First-principles data

I_ad on Cu(111)
functional: rev-vdW-DF2
shortest I–Cu bond length between adsorbate and surface: 2.68 Å